DFT results

crystal & case & theory & remark & log10 of the reactive sticking coefficient at 300 °C, neglecting site blocking by the layer \\
\hline
Ru(CO)$_{5}$(a) → Ru(CO)$_{4}$(a) + CO(a) on oxygen-precovered ruthenium (0001) at 5.0 O nm⁻² & 1.59 nm² surface supercell & harmonic transition-state theory on rev-vdW-DF2 & this method missed its lab check on clean surfaces' barriers; may be too fast, as any rise to the separated fragments isn't counted & 0.0 \\